Compound; Case; Functional; Remark; Result
H2S on an otherwise clean Ru(0001) surface; molecular adsorption, coverage 0.99 nm⁻²; r2SCAN+rVV10; at best metastable, as a reacted form is lower in r2SCAN+rVV10; "substrate deformation energy E_def,sub 0.11 eV; E(adsorbate in adsorbed geometry) − E(relaxed free adsorbate) 0.02 eV; interaction energy (E_int) of the distorted fragments, adsorbate and surface -1.46 eV; nonlocal dispersion contribution to the adsorption energy -0.27 eV; ΔZPE of adsorption 0.09 eV; highest-frequency harmonic mode of the adsorbate 2455 cm⁻¹"
GeH4/Cl/Si0.5Ge0.5(100)-(2×1) with 1 ML Cl, i.e. one Cl per surface dimer atom; molecular adsorption, coverage 0.82 nm⁻²; r2SCAN+rVV10; one random arrangement of the alloy; "substrate deformation energy E_def,sub 0.00 eV; E(adsorbate in adsorbed geometry) − E(relaxed free adsorbate) 0.00 eV; interaction energy (E_int) of the distorted fragments, adsorbate and surface -0.14 eV; nonlocal dispersion contribution to the adsorption energy -0.10 eV; ΔZPE of adsorption 0.02 eV; highest-frequency harmonic mode of the adsorbate 2176 cm⁻¹"
HfBr4 on O-capped TiN(111), one full O layer on the next layer's N sites; molecular adsorption, coverage 1.08 nm⁻²; r2SCAN+rVV10; an idealized termination; "substrate deformation energy E_def,sub 0.00 eV; E(adsorbate in adsorbed geometry) − E(relaxed free adsorbate) 0.00 eV; interaction energy (E_int) of the distorted fragments, adsorbate and surface -0.53 eV; nonlocal dispersion contribution to the adsorption energy -0.43 eV; ΔZPE of adsorption 0.01 eV; highest-frequency harmonic mode of the adsorbate 277 cm⁻¹"
NH2 adsorbed on bare NiAl(110); coverage 1.08 per nm², intact; r2SCAN+rVV10; -; "substrate deformation energy E_def,sub 0.26 eV; E(adsorbate in adsorbed geometry) − E(relaxed free adsorbate) 0.02 eV; interaction energy (E_int) of the distorted fragments, adsorbate and surface -3.24 eV; nonlocal dispersion contribution to the adsorption energy -0.13 eV; ΔZPE of adsorption 0.20 eV; highest-frequency harmonic mode of the adsorbate 3540 cm⁻¹"
SiMe3(NHSiMe3) adsorbed on bare Si(100), with buckled dimers (p(2×2)); coverage 0.85 per nm², intact; r2SCAN+rVV10; at best metastable, as a reacted form is lower in r2SCAN+rVV10; "substrate deformation energy E_def,sub 0.66 eV; E(adsorbate in adsorbed geometry) − E(relaxed free adsorbate) 0.73 eV; interaction energy (E_int) of the distorted fragments, adsorbate and surface -2.52 eV; nonlocal dispersion contribution to the adsorption energy -0.61 eV"
SiMeCl3 adsorbed on bare CoSi2(111), ending in a Si-Co-Si trilayer; molecular adsorption, coverage 0.91 nm⁻²; r2SCAN+rVV10; at best metastable, as a reacted form is lower in r2SCAN+rVV10; "substrate deformation energy E_def,sub 0.00 eV; E(adsorbate in adsorbed geometry) − E(relaxed free adsorbate) 0.00 eV; interaction energy (E_int) of the distorted fragments, adsorbate and surface -0.42 eV; nonlocal dispersion contribution to the adsorption energy -0.31 eV"
F atom adsorbed on the amorphous InGaZnO4 surface at 6.9 OH/nm²; adsorbate loading of 0.86 per nm²; r2SCAN+rVV10; "one small patch, and a learned potential made the glass; the surface is metastable, as it has a lower form"; "substrate deformation energy E_def,sub 2.24 eV; interaction energy (E_int) of the distorted fragments, adsorbate and surface -4.83 eV; nonlocal dispersion contribution to the adsorption energy -0.20 eV; ΔZPE of adsorption 0.05 eV; highest-frequency harmonic mode of the adsorbate 517 cm⁻¹"
ClF3 adsorbed on amorphous Si3N4 (NH2: 4.3 nm⁻², NH: 4.3 nm⁻²); molecular adsorption, coverage 0.86 nm⁻²; r2SCAN+rVV10; "one small patch, and a learned potential made the glass; the surface is metastable, as it has a lower form; at best metastable, as a reacted form is lower in r2SCAN+rVV10"; "substrate deformation energy E_def,sub 0.35 eV; E(adsorbate in adsorbed geometry) − E(relaxed free adsorbate) 0.51 eV; interaction energy (E_int) of the distorted fragments, adsorbate and surface -2.39 eV; nonlocal dispersion contribution to the adsorption energy -0.27 eV; ΔZPE of adsorption 0.01 eV; highest-frequency harmonic mode of the adsorbate 588 cm⁻¹"
Zr(NEtMe)4 adsorbed on α-cristobalite SiO2(101) with 2.4 OSiMe3 and 2.4 OH per nm²; coverage 0.61 per nm², intact; r2SCAN+rVV10; one of several forms of this termination; "substrate deformation energy E_def,sub 0.11 eV; E(adsorbate in adsorbed geometry) − E(relaxed free adsorbate) 0.08 eV; interaction energy (E_int) of the distorted fragments, adsorbate and surface -1.09 eV; nonlocal dispersion contribution to the adsorption energy -0.82 eV"
MeOH adsorbed on AlN(0001), with NH2 on three in four of the top Al atoms and NH3 on the rest; molecular adsorption, coverage 1.00 nm⁻²; r2SCAN+rVV10; the slab has an unscreened polarization field; "substrate deformation energy E_def,sub 0.06 eV; E(adsorbate in adsorbed geometry) − E(relaxed free adsorbate) 0.01 eV; interaction energy (E_int) of the distorted fragments, adsorbate and surface -0.50 eV; nonlocal dispersion contribution to the adsorption energy -0.13 eV; ΔZPE of adsorption 0.04 eV; highest-frequency harmonic mode of the adsorbate 3357 cm⁻¹"
SiMe3(NMe2) adsorbed on hydroxylated monoclinic HfO2(001), with 7.6 bridging OH per nm²; molecular adsorption, coverage 0.95 nm⁻²; r2SCAN+rVV10; -; "substrate deformation energy E_def,sub 0.16 eV; E(adsorbate in adsorbed geometry) − E(relaxed free adsorbate) 0.04 eV; interaction energy (E_int) of the distorted fragments, adsorbate and surface -1.17 eV; nonlocal dispersion contribution to the adsorption energy -0.49 eV"
F2 adsorbed on freestanding graphene; molecular adsorption, coverage 0.77 nm⁻²; r2SCAN+rVV10; at best metastable, as a reacted form is lower in r2SCAN+rVV10; "substrate deformation energy E_def,sub 0.01 eV; E(adsorbate in adsorbed geometry) − E(relaxed free adsorbate) 0.42 eV; interaction energy (E_int) of the distorted fragments, adsorbate and surface -0.70 eV; nonlocal dispersion contribution to the adsorption energy -0.07 eV; ΔZPE of adsorption -0.01 eV; highest-frequency harmonic mode of the adsorbate 466 cm⁻¹"
COS on am-Al2O3 with a surface OH concentration of 7.2×10¹⁴ cm⁻²; molecular adsorption, coverage 0.90 nm⁻²; r2SCAN+rVV10; "one small patch, and a learned potential made the glass; the surface is metastable, as it has a lower form"; "substrate deformation energy E_def,sub 0.02 eV; E(adsorbate in adsorbed geometry) − E(relaxed free adsorbate) 0.00 eV; interaction energy (E_int) of the distorted fragments, adsorbate and surface -0.49 eV; nonlocal dispersion contribution to the adsorption energy -0.23 eV; ΔZPE of adsorption 0.02 eV; highest-frequency harmonic mode of the adsorbate 2105 cm⁻¹"
Ge(100)-(2×1) with one Cl on each dimer atom and adsorbed H2S; molecular adsorption, coverage 0.78 nm⁻²; r2SCAN+rVV10; -; "substrate deformation energy E_def,sub 0.00 eV; E(adsorbate in adsorbed geometry) − E(relaxed free adsorbate) 0.00 eV; interaction energy (E_int) of the distorted fragments, adsorbate and surface -0.18 eV; nonlocal dispersion contribution to the adsorption energy -0.09 eV; ΔZPE of adsorption 0.03 eV; highest-frequency harmonic mode of the adsorbate 2712 cm⁻¹"
PH3 on free-standing monolayer MoS2 with 1/16 of the top-layer S atoms removed; molecular adsorption, coverage 0.72 nm⁻²; r2SCAN+rVV10; -; "substrate deformation energy E_def,sub 0.00 eV; E(adsorbate in adsorbed geometry) − E(relaxed free adsorbate) 0.00 eV; interaction energy (E_int) of the distorted fragments, adsorbate and surface -0.23 eV; nonlocal dispersion contribution to the adsorption energy -0.16 eV; ΔZPE of adsorption 0.02 eV; highest-frequency harmonic mode of the adsorbate 2401 cm⁻¹"
distorted cubic TaN(100), bare, with adsorbed COS; molecular adsorption, coverage 0.65 nm⁻²; r2SCAN+rVV10; "the thin slab distorts; the surface is metastable, as it has a lower form; a bond of the surface opens"; "substrate deformation energy E_def,sub 2.44 eV; E(adsorbate in adsorbed geometry) − E(relaxed free adsorbate) 4.68 eV; interaction energy (E_int) of the distorted fragments, adsorbate and surface -9.93 eV; nonlocal dispersion contribution to the adsorption energy -0.27 eV; ΔZPE of adsorption 0.03 eV; highest-frequency harmonic mode of the adsorbate 1060 cm⁻¹"
SiH4 on an otherwise clean Cu(110) surface; molecular adsorption, coverage 0.93 nm⁻²; r2SCAN+rVV10; at best metastable, as a reacted form is lower in r2SCAN+rVV10; "substrate deformation energy E_def,sub 0.05 eV; E(adsorbate in adsorbed geometry) − E(relaxed free adsorbate) 1.46 eV; interaction energy (E_int) of the distorted fragments, adsorbate and surface -2.51 eV; nonlocal dispersion contribution to the adsorption energy -0.24 eV; ΔZPE of adsorption 0.00 eV; highest-frequency harmonic mode of the adsorbate 2211 cm⁻¹"
SiH3(NMe2) adsorbed on 4H-SiC(0001), with one OH on each top Si atom; coverage 1.02 per nm², intact; r2SCAN+rVV10; an idealized termination; "substrate deformation energy E_def,sub 0.12 eV; E(adsorbate in adsorbed geometry) − E(relaxed free adsorbate) 0.04 eV; interaction energy (E_int) of the distorted fragments, adsorbate and surface -0.70 eV; nonlocal dispersion contribution to the adsorption energy -0.32 eV"
Mo(NMe2)4 adsorbed on Mo(110), with half a layer of O in threefold hollows (2×1); molecular adsorption, coverage 0.89 nm⁻²; r2SCAN+rVV10; -; "substrate deformation energy E_def,sub 0.74 eV; E(adsorbate in adsorbed geometry) − E(relaxed free adsorbate) 2.45 eV; interaction energy (E_int) of the distorted fragments, adsorbate and surface -5.95 eV; nonlocal dispersion contribution to the adsorption energy -1.37 eV"
(2,4-dimethylpentadienyl)(ethylcyclopentadienyl)ruthenium adsorbed on W(110), with half a layer of O in threefold hollows (2×1); coverage 0.88 per nm², intact; r2SCAN+rVV10; -; "substrate deformation energy E_def,sub 0.03 eV; E(adsorbate in adsorbed geometry) − E(relaxed free adsorbate) 0.14 eV; interaction energy (E_int) of the distorted fragments, adsorbate and surface -1.30 eV; nonlocal dispersion contribution to the adsorption energy -0.88 eV"
MoCl5 adsorbate on a clean RuAl(110) substrate; molecular adsorption, coverage 1.00 nm⁻²; r2SCAN+rVV10; at best metastable, as a reacted form is lower in r2SCAN+rVV10; "substrate deformation energy E_def,sub 0.72 eV; E(adsorbate in adsorbed geometry) − E(relaxed free adsorbate) 2.23 eV; interaction energy (E_int) of the distorted fragments, adsorbate and surface -8.06 eV; nonlocal dispersion contribution to the adsorption energy -0.74 eV; ΔZPE of adsorption 0.03 eV; highest-frequency harmonic mode of the adsorbate 341 cm⁻¹"
AsH3 adsorbed at the hydroxylated (001) surface of anatase TiO2, with a terminal OH density of 4.7 nm⁻²; molecular adsorption, coverage 0.78 nm⁻²; r2SCAN+rVV10; the real surface's reconstruction is left out; "substrate deformation energy E_def,sub 0.02 eV; E(adsorbate in adsorbed geometry) − E(relaxed free adsorbate) 0.01 eV; interaction energy (E_int) of the distorted fragments, adsorbate and surface -0.37 eV; nonlocal dispersion contribution to the adsorption energy -0.12 eV; ΔZPE of adsorption 0.04 eV; highest-frequency harmonic mode of the adsorbate 2249 cm⁻¹"
tricarbonyl(1,3-cyclohexadiene)ruthenium adsorbed on Co(0001), with a full layer of H in fcc hollows; molecular adsorption, coverage 1.19 nm⁻²; r2SCAN+rVV10; -; "substrate deformation energy E_def,sub 0.00 eV; E(adsorbate in adsorbed geometry) − E(relaxed free adsorbate) 0.01 eV; interaction energy (E_int) of the distorted fragments, adsorbate and surface -0.62 eV; nonlocal dispersion contribution to the adsorption energy -0.52 eV"
H2 adsorbed on bare Ir(111); coverage 0.98 per nm², intact; r2SCAN+rVV10; at best metastable, as a reacted form is lower in r2SCAN+rVV10; "substrate deformation energy E_def,sub 0.00 eV; E(adsorbate in adsorbed geometry) − E(relaxed free adsorbate) 0.00 eV; interaction energy (E_int) of the distorted fragments, adsorbate and surface -0.06 eV; nonlocal dispersion contribution to the adsorption energy -0.04 eV; ΔZPE of adsorption 0.02 eV; highest-frequency harmonic mode of the adsorbate 4341 cm⁻¹"